MACE-MPA-0 (machine-learned potential) run on Ge5Si3C2 in R3m, -3% biaxial strain in the (0001) plane finished: E_strain = 15.12 meV atom⁻¹, average in-plane stress (tensile positive) = -4.335 GPa
DFT (PBE) run on CdZnS2 in Cm finished: calculated minimum direct band gap = 1.506 eV
PBE+D4 run on SrMgH4 in P4/mmm finished: calculated energy gap = 0.00 eV
WC run on HfPtS2Se2 in Pm, +6.75% shear strain between [010] and [100] finished: calculated minimum direct band gap = 0.582 eV